Calculated properties

C12H12CoS [C2] by r2SCAN+rVV10 → average Bader charge of Co 0.62 e, average Bader charge of C -0.09 e, average Bader charge of H 0.06 e, average Bader charge of S -0.26 e
La₇Ni₅In₆Ge₃ [No. 174] by DFT (r2SCAN) → average Bader charge of La 1.38 e, average Bader charge of Ni -0.76 e, average Bader charge of In -0.43 e, average Bader charge of Ge -1.11 e